Task: estimate the EAM (force field) result for tetragonal AlPdAu6 (I4/mmm).
Answer: bulk modulus B 154 GPa

Task: estimate the PBEsol result for Ni3Cu2Ge (Cmmm).
Answer: bulk modulus B 198 GPa